{"formula": "alpha-gallium oxide", "case": "Fe_Ga, charge +2, 3 unpaired electrons, no free-carrier scattering, 1e20 defects/cm³, averaged over directions", "xc": "PBEsol (partly with r²SCAN force constants) + T-matrix and Boltzmann transport", "remark": "the same calculation in r2SCAN missed its lab check on dopants that give free carriers; the defect's scattering is probably a little low; leaves out scattering by the defect's spin or reorientation", "thermal conductivity (lattice part, 200 K) [W/(m K)]": 22.2, "thermal conductivity (lattice part, 400 K) [W/(m K)]": 10.1, "thermal conductivity (lattice part, 600 K) [W/(m K)]": 6.76}